DFT results

| Formula | Space group | Case | Theory | Remark | Net spin on the atom (in its Voronoi cell) [electrons] |
|---|---|---|---|---|---|
| Si | - | Pt substitutional adjacent to an O interstitial defect, charge -1, spin 1/2, about Cs symmetry, nucleus: Pt with 4 Si at 2.29 to 2.34 Å, part of the defect and with the most spin | r2SCAN on HSE06 geometries | sensitive to the k-mesh | 0.196 |
| 3C-SiC | F4̄3m, cubic | N interstitial defect, 3C polytype, charge 0, spin 1/2, about C2v symmetry, nucleus: Si with 1 N at 1.70 Å and 3 C at 1.85 to 1.90 Å, 2.52 Å from the atom with the most spin, mean of 2 alike | PBEsol on HSE06 geometries | - | 0.023 |